We ran transition-state theory with Eckart tunneling on PW6B95-D3(BJ)//ωB97X-D3(BJ) on the gas-phase reaction HfCl2F2 + HF → HfClF3 + HCl (remark: the same calculation in ωB97M-V missed its lab check on rates; overstated, as the saddle lies below the reactants) and found that its base-10 logarithm of the limiting high-pressure rate constant k∞ in cm³ molecule⁻¹ s⁻¹ at 100 °C is -12.7, its base-10 logarithm of the limiting high-pressure rate constant k∞ in cm³ molecule⁻¹ s⁻¹ at 200 °C is -12.7, its base-10 logarithm of the limiting high-pressure rate constant k∞ in cm³ molecule⁻¹ s⁻¹ at 300 °C is -12.7 and its base-10 logarithm of the limiting high-pressure rate constant k∞ in cm³ molecule⁻¹ s⁻¹ at 400 °C is -12.7.

When the Ir(Me-amd)(CO)2 + N2H4 → Ir(Me-amd)(NH2)2(CO)2 oxidative addition in the gas phase (Me-amd: N,N'-dimethylacetamidinate) is calculated with transition-state theory with Eckart tunneling on ωB97M-V//ωB97X-D3(BJ) (remark: this method missed its lab check on rates; spin-contaminated; may be far slower at low pressure), the base-10 logarithm of the limiting high-pressure rate constant k∞ in cm³ molecule⁻¹ s⁻¹ at 100 °C is -44.5, the base-10 logarithm of the limiting high-pressure rate constant k∞ in cm³ molecule⁻¹ s⁻¹ at 200 °C is -38.4, the base-10 logarithm of the limiting high-pressure rate constant k∞ in cm³ molecule⁻¹ s⁻¹ at 300 °C is -34.3 and the base-10 logarithm of the limiting high-pressure rate constant k∞ in cm³ molecule⁻¹ s⁻¹ at 400 °C is -31.3.

We ran transition-state theory with Eckart tunneling on ωB97M-V//ωB97X-D3(BJ) on the gas-phase silylation Cu(iPr-amd) + Si2Cl6 → Cu(SiCl3) + SiCl3N(C(CH3)(NCH(CH3)2))(CH(CH3)2) (iPr-amd: N,N'-diisopropylacetamidinate) (remark: not checked against measurements; in ωB97M-V at 300 °C it's limited by collisions, so only an upper bound; overstated, as the saddle lies below the reactants; the pair may be trapped as a complex) and found that its base-10 logarithm of the limiting high-pressure rate constant k∞ in cm³ molecule⁻¹ s⁻¹ at 100 °C is -9.7, its base-10 logarithm of the limiting high-pressure rate constant k∞ in cm³ molecule⁻¹ s⁻¹ at 200 °C is -9.6, its base-10 logarithm of the limiting high-pressure rate constant k∞ in cm³ molecule⁻¹ s⁻¹ at 300 °C is -9.6 and its base-10 logarithm of the limiting high-pressure rate constant k∞ in cm³ molecule⁻¹ s⁻¹ at 400 °C is -9.6.

We ran transition-state theory with Eckart tunneling on PBE0-D3(BJ)//ωB97X-D3(BJ) on the gas-phase ligand exchange Ta(N(CH3)2)5 + AlH(CH3)2 → TaH(N(CH3)2)4 + Al(N(CH3)2)(CH3)2 (remark: not checked against measurements; in ωB97M-V at 300 °C it's limited by collisions, so only an upper bound; overstated, as the saddle lies below the reactants) and found that its base-10 logarithm of the limiting high-pressure rate constant k∞ in cm³ molecule⁻¹ s⁻¹ at 100 °C is -9.5, its base-10 logarithm of the limiting high-pressure rate constant k∞ in cm³ molecule⁻¹ s⁻¹ at 200 °C is -9.5, its base-10 logarithm of the limiting high-pressure rate constant k∞ in cm³ molecule⁻¹ s⁻¹ at 300 °C is -9.4 and its base-10 logarithm of the limiting high-pressure rate constant k∞ in cm³ molecule⁻¹ s⁻¹ at 400 °C is -9.4.

We ran transition-state theory with Eckart tunneling on r²SCAN-D4//ωB97X-D3(BJ) on the vapor-phase conversion of SiBr2(CH3)2 and Al(CH3)3 into SiBr(CH3)3 and Al(CH3)2Br by exchange of ligands (remark: not checked against measurements) and found that its base-10 logarithm of the limiting high-pressure rate constant k∞ in cm³ molecule⁻¹ s⁻¹ at 100 °C is -28.0, its base-10 logarithm of the limiting high-pressure rate constant k∞ in cm³ molecule⁻¹ s⁻¹ at 200 °C is -25.4, its base-10 logarithm of the limiting high-pressure rate constant k∞ in cm³ molecule⁻¹ s⁻¹ at 300 °C is -23.6 and its base-10 logarithm of the limiting high-pressure rate constant k∞ in cm³ molecule⁻¹ s⁻¹ at 400 °C is -22.4.

When the gas-phase abstraction Co(N,N,N',N'-tetramethylethylenediamine)Cl2 + CH3 → Co(CH3N(CH2)CH2CH2N(CH3)CH3)Cl2 + CH4 (tmeda: tetramethylethylenediamine) is calculated with transition-state theory with Eckart tunneling on PBE0-D3(BJ)//ωB97X-D3(BJ) (remark: not checked against measurements; spin-contaminated), the base-10 logarithm of the limiting high-pressure rate constant k∞ in cm³ molecule⁻¹ s⁻¹ at 100 °C is -17.6, the base-10 logarithm of the limiting high-pressure rate constant k∞ in cm³ molecule⁻¹ s⁻¹ at 200 °C is -16.9, the base-10 logarithm of the limiting high-pressure rate constant k∞ in cm³ molecule⁻¹ s⁻¹ at 300 °C is -16.4 and the base-10 logarithm of the limiting high-pressure rate constant k∞ in cm³ molecule⁻¹ s⁻¹ at 400 °C is -15.9.

When the gas-phase reaction BCl2OH + H2O → BCl(OH)2 + HCl is calculated with transition-state theory with Eckart tunneling on PW6B95-D3(BJ)//ωB97X-D3(BJ) (remark: the same calculation in ωB97M-V missed its lab check on rates), the base-10 logarithm of the limiting high-pressure rate constant k∞ in cm³ molecule⁻¹ s⁻¹ at 100 °C is -20.2, the base-10 logarithm of the limiting high-pressure rate constant k∞ in cm³ molecule⁻¹ s⁻¹ at 200 °C is -18.8, the base-10 logarithm of the limiting high-pressure rate constant k∞ in cm³ molecule⁻¹ s⁻¹ at 300 °C is -17.9 and the base-10 logarithm of the limiting high-pressure rate constant k∞ in cm³ molecule⁻¹ s⁻¹ at 400 °C is -17.2.

We ran transition-state theory with Eckart tunneling on r²SCAN-D4//ωB97X-D3(BJ) on the gas-phase protolysis CrO2Cl2 + N2H4 → CrO2(NH2NH)Cl + HCl (remark: the same calculation in ωB97M-V missed its lab check on rates) and found that its base-10 logarithm of the limiting high-pressure rate constant k∞ in cm³ molecule⁻¹ s⁻¹ at 100 °C is -16.6, its base-10 logarithm of the limiting high-pressure rate constant k∞ in cm³ molecule⁻¹ s⁻¹ at 200 °C is -16.3, its base-10 logarithm of the limiting high-pressure rate constant k∞ in cm³ molecule⁻¹ s⁻¹ at 300 °C is -16.0 and its base-10 logarithm of the limiting high-pressure rate constant k∞ in cm³ molecule⁻¹ s⁻¹ at 400 °C is -15.8.

We ran transition-state theory with Eckart tunneling on PW6B95-D3(BJ)//ωB97X-D3(BJ) on the vapor-phase conversion of SiH2(OCH3)2 and BH3 into SiH3OCH3 and BH2OCH3 by exchange of ligands (remark: not checked against measurements; overstated, as the saddle lies below the reactants) and found that its base-10 logarithm of the limiting high-pressure rate constant k∞ in cm³ molecule⁻¹ s⁻¹ at 100 °C is -11.3, its base-10 logarithm of the limiting high-pressure rate constant k∞ in cm³ molecule⁻¹ s⁻¹ at 200 °C is -11.9, its base-10 logarithm of the limiting high-pressure rate constant k∞ in cm³ molecule⁻¹ s⁻¹ at 300 °C is -12.2 and its base-10 logarithm of the limiting high-pressure rate constant k∞ in cm³ molecule⁻¹ s⁻¹ at 400 °C is -12.4.

We ran transition-state theory with Eckart tunneling on PBE0-D3(BJ)//ωB97X-D3(BJ) on the gas-phase reaction of PtF6 with (CH3)2NNH2 to form Pt(CH3N(CH3)NH)F5 by proton transfer and HF elimination (remark: the same calculation in ωB97M-V missed its lab check on rates; in ωB97M-V at 300 °C it's limited by collisions, so only an upper bound; one step's saddle wasn't found in DFT; needs a change of spin, so may be far slower; overstated, as the saddle lies below the reactants; a path in another spin may be far faster; strong spin-orbit coupling is left out) and found that its log10 k_HPL (singlet pathway, T = 100 °C, k in cm³/molecule/s) is -9.5, its log10 k_HPL (singlet pathway, T = 200 °C, k in cm³/molecule/s) is -9.5, its log10 k_HPL (singlet pathway, T = 300 °C, k in cm³/molecule/s) is -9.4 and its log10 k_HPL (singlet pathway, T = 400 °C, k in cm³/molecule/s) is -9.4.

When the gas-phase protolysis NiCp2 + CH3CH2OH → Ni(CH3CH2O)Cp + CpH is calculated with transition-state theory with Eckart tunneling on r²SCAN-D4//ωB97X-D3(BJ) (remark: the same calculation in ωB97M-V missed its lab check on rates), the base-10 logarithm of the limiting high-pressure rate constant k∞ in cm³ molecule⁻¹ s⁻¹ at 100 °C is -25.5, the base-10 logarithm of the limiting high-pressure rate constant k∞ in cm³ molecule⁻¹ s⁻¹ at 200 °C is -23.1, the base-10 logarithm of the limiting high-pressure rate constant k∞ in cm³ molecule⁻¹ s⁻¹ at 300 °C is -21.5 and the base-10 logarithm of the limiting high-pressure rate constant k∞ in cm³ molecule⁻¹ s⁻¹ at 400 °C is -20.4.

We ran transition-state theory with Eckart tunneling on PW6B95-D3(BJ)//ωB97X-D3(BJ) on the gas-phase reaction MoH2Cp2 + C6H5OH → MoH2(OC6H5)Cp + CpH (second reactant: a molecular model of a phenolic hydroxyl; surface modeled: an oxidised carbon mask, or a resist) (remark: not checked against measurements; part of the path wasn't followed, so the barrier may be higher) and found that its base-10 logarithm of the limiting high-pressure rate constant k∞ in cm³ molecule⁻¹ s⁻¹ at 100 °C is -38.9, its base-10 logarithm of the limiting high-pressure rate constant k∞ in cm³ molecule⁻¹ s⁻¹ at 200 °C is -34.0, its base-10 logarithm of the limiting high-pressure rate constant k∞ in cm³ molecule⁻¹ s⁻¹ at 300 °C is -30.8 and its base-10 logarithm of the limiting high-pressure rate constant k∞ in cm³ molecule⁻¹ s⁻¹ at 400 °C is -28.5.

When the gas-phase protolysis WBr3Cl2 + HCl → WBr2Cl3 + HBr is calculated with transition-state theory with Eckart tunneling on r²SCAN-D4//ωB97X-D3(BJ) (remark: the same calculation in ωB97M-V missed its lab check on rates; strong spin-orbit coupling is left out), the base-10 logarithm of the limiting high-pressure rate constant k∞ in cm³ molecule⁻¹ s⁻¹ at 100 °C is -14.0, the base-10 logarithm of the limiting high-pressure rate constant k∞ in cm³ molecule⁻¹ s⁻¹ at 200 °C is -14.0, the base-10 logarithm of the limiting high-pressure rate constant k∞ in cm³ molecule⁻¹ s⁻¹ at 300 °C is -13.9 and the base-10 logarithm of the limiting high-pressure rate constant k∞ in cm³ molecule⁻¹ s⁻¹ at 400 °C is -13.8.

When SiH2I2 + SiHCl3 → SiH2ISiCl3 + HI (silylation, gas phase) is calculated with transition-state theory with Eckart tunneling on PBE0-D3(BJ)//ωB97X-D3(BJ) (remark: not checked against measurements), the base-10 logarithm of the limiting high-pressure rate constant k∞ in cm³ molecule⁻¹ s⁻¹ at 100 °C is -43.4, the base-10 logarithm of the limiting high-pressure rate constant k∞ in cm³ molecule⁻¹ s⁻¹ at 200 °C is -37.4, the base-10 logarithm of the limiting high-pressure rate constant k∞ in cm³ molecule⁻¹ s⁻¹ at 300 °C is -33.5 and the base-10 logarithm of the limiting high-pressure rate constant k∞ in cm³ molecule⁻¹ s⁻¹ at 400 °C is -30.7.

When the gas-phase protolysis Al(CH3)3 + (CH3)2NNH2 → Al(CH3N(CH3)NH)(CH3)2 + CH4 is calculated with transition-state theory with Eckart tunneling on PBE0-D3(BJ)//ωB97X-D3(BJ) (remark: the same calculation in ωB97M-V missed its lab check on rates), the base-10 logarithm of the limiting high-pressure rate constant k∞ in cm³ molecule⁻¹ s⁻¹ at 100 °C is -15.7, the base-10 logarithm of the limiting high-pressure rate constant k∞ in cm³ molecule⁻¹ s⁻¹ at 200 °C is -15.6, the base-10 logarithm of the limiting high-pressure rate constant k∞ in cm³ molecule⁻¹ s⁻¹ at 300 °C is -15.4 and the base-10 logarithm of the limiting high-pressure rate constant k∞ in cm³ molecule⁻¹ s⁻¹ at 400 °C is -15.3.

We ran transition-state theory with Eckart tunneling on ωB97M-V//ωB97X-D3(BJ) on the gas-phase oxidative addition Rh(EtCp) + CH3OH → RhH(CH3O)(EtCp) (remark: this method missed its lab check on rates; needs a change of spin, so may be far slower; another path, which needs no crossing of spins, may set the rate; may be far slower at low pressure) and found that its log10 k_HPL (singlet pathway, T = 100 °C, k in cm³/molecule/s) is -17.5, its log10 k_HPL (singlet pathway, T = 200 °C, k in cm³/molecule/s) is -17.2, its log10 k_HPL (singlet pathway, T = 300 °C, k in cm³/molecule/s) is -16.9 and its log10 k_HPL (singlet pathway, T = 400 °C, k in cm³/molecule/s) is -16.7.